r2SCAN meta-GGA predicts that CsPrSiO4 (space group P21/m) has a main component V_zz of the EFG tensor at Cs of 7.75 ×10²¹ V/m², a cesium electric field gradient (EFG) asymmetry parameter of 0.13, a magnitude of C_Q(Cs) of 0.643 MHz, a highest nuclear quadrupole resonance frequency of cesium of 0.137 MHz, a main component V_zz of the EFG tensor at Si of -1.86 ×10²¹ V/m² and a silicon electric field gradient (EFG) asymmetry parameter of 0.26.

r2SCAN meta-GGA gives CaIrGe2Si (space group I4mm) a main component V_zz of the EFG tensor at Ca of 1.10 ×10²¹ V/m², a calcium electric field gradient (EFG) asymmetry parameter of 0.00, a magnitude of C_Q(Ca) of 1.08 MHz, a highest nuclear quadrupole resonance frequency of calcium of 0.232 MHz, a main component V_zz of the EFG tensor at Ge of 15.3 ×10²¹ V/m² and a germanium electric field gradient (EFG) asymmetry parameter of 0.10.

r2SCAN meta-GGA gives cuspidine-type Nd4Al2O9 an average volume per atom of 15.1 Å^3/atom.

r2SCAN meta-GGA gives SrAu4Zn2Al (space group R-3m) a mean Sr Bader volume of 19.4 Å3, a mean Au Bader volume of 25.5 Å3, a mean Zn Bader volume of 14.6 Å3 and a mean Al Bader volume of 6.3 Å3.

r2SCAN meta-GGA gives Ta5Nb2Ni6 (space group R-3m) an interband contribution to ε_2 at 0.5 eV of 124, an interband contribution to ε_2 at 0.75 eV of 94, an interband contribution to ε_2 at 1 eV of 57, an interband contribution to ε_2 at 1.25 eV of 41, an interband contribution to ε_2 at 1.5 eV of 33 and an interband contribution to ε_2 at 2 eV of 23.

r2SCAN meta-GGA predicts that TaCoRu (space group P63/mmc) has an interband contribution to ε_2 at 0.5 eV of 54, an interband contribution to ε_2 at 0.75 eV of 36, an interband contribution to ε_2 at 1 eV of 29, an interband contribution to ε_2 at 1.25 eV of 26, an interband contribution to ε_2 at 1.5 eV of 27 and an interband contribution to ε_2 at 2 eV of 30.

r2SCAN meta-GGA gives Mg5Pt4Ga (space group P4/mmm) an electronic density of states N(E_F) with SO coupling of 0.35 per eV per atom.

r2SCAN meta-GGA predicts that Mg3Ag2Ga4Al2 (space group P-3m1) has a C11 of 124 GPa, a C12 of 68.1 GPa, a C13 of 30.3 GPa, a C33 of 121 GPa, a C44 of 24.7 GPa and a C14 of 2.9 GPa.